compound; system; method; Wiberg bond index (WBI) for the Ge-O bond to the departing group; IAO-derived charge of the germanium center [e]; IAO-derived partial atomic charge on the O being displaced [e]; Wiberg index for the partially formed Ge-O bond
the first transition state in the aqueous cleavage of the Ge-O bond of Ge(OH)3-OGe(OH)3 (a cluster model of GeO2) by OH⁻; "no further explicit waters, etchant at 1 mol/L, associative path; at this point: Ge-O forms and H transfer"; ωB97M-V/SMD//B3LYP-D4; 0.71; 1.72; -0.97; 0.33